- monoclinic In3Cu5O4 (C2/m, #12): MACE-MPA-0 (machine-learned potential) bulk elastic modulus 58 GPa
- BaSrHf2O6 (P4/mmm): LDA+U m_e* 0.45 mₑ